DFT results

* BaP<sub>2</sub>N<sub>4</sub> (P6<sub>3</sub>22): DFT (PBE) density 4.50 g/cm³, cohesive energy 5.05 eV/atom
* BiCdO<sub>2</sub>Br (P2<sub>1</sub>/m): vdW-DF3-opt2 density 7.13 g/cm³, energy above competing phases -4 meV/atom